Simulation summary

With golden rule on k·p from HSE with spin-orbit coupling, exact exchange interpolated by composition, we obtain for the Ga₃InAs₄ system at a strain level of +2 percent a radiative recombination coefficient B of 1.31 10⁻¹⁰ cm³/s.
Calculations on double perovskite ZnCa₂TeO₆ with r2SCAN+U, scaled to measurement yield a photoluminescence (PL) emission energy of divalent manganese from r2SCAN with a Hubbard U correction of 1.91 eV.
With an independent-particle absorption spectrum (r2SCAN+U, shifted to HSE06's gap), we obtain for Ba2MnFeO6 [Amm2] (gap: HSE06, wavelength: 589, thickness: 500) a calculated absorption onset offset E_onset − Eg of 0.09 eV, a real part of the complex refractive index at 589 nm of 2.83 and a birefringence Δn at 589 nm of 0.670.
With rev-vdW-DF2, we obtain for SrAs2O6 [P-31m] an atomic volume of 12.7 Å^3/atom.
With vdW-DF-cx, we obtain for WCs₂Br₆ [Fm3̄m] a net magnetization of 0.22 μB/atom.
Calculations on a (101̄0)-oriented surface of InPt [P6₃/mmc] with RPBE yield a RPBE adsorption energy of COOH of -0.01 eV, a RPBE adsorption energy of HCOO of -0.83 eV and a DFT-RPBE adsorption energy of COOH relative to that of HCOO of 0.82 eV.
With r²SCAN, we obtain for ScAl3O6 [R-3] a net magnetization of 0.00 μB/atom.
Calculations on a (100)-oriented surface of LiCs₄SiO₄ [P4̄] with PBE yield a WF of 1.73 eV.
With r2SCAN, we obtain for MoTe2, doped with 10^20.32 cm⁻³ Nb, grown at 800 °C with anion share 0.05 a log10 of the free hole concentration p in cm⁻³ of 20.32, an acceptor ionization energy of 0.0649 eV, a log10 of the solubility limit in cm⁻³ of 21.07 and a chemical potential excess over saturation of -0.342 eV.
Calculations on SnF₄ [I4/mmm] with HSE06 yield a calculated minimum direct energy gap of 5.86 eV.
With r²SCAN, we obtain for SnBe₂La₂O₇ [P4̄2₁m] an atomic volume of 12.9 Å^3/atom.
With r2SCAN+rVV10, we obtain for a (111)-oriented surface of TcWZr₂ [Fm3̄m] a surface energy σ of 2.60 J/m2.
With PBE, we obtain for Ag₄Ba₇Ge₆ [Cmmm] a formation energy from the elements of -0.49 eV/atom.
Calculations on Cu: the Cu(111) surface with 2 C and 3 O added, structure 5b64f4 with r²SCAN yield an energy difference ΔE with respect to the starting configuration of -0.81 eV.
Calculations on LiSrF3 [Pm-3m] with r²SCAN yield a net magnetization of 0.00 μB/atom.
With PBE, we obtain for kagome Bi₅Ti₃Cs an atomic volume of 32.5 Å^3/atom.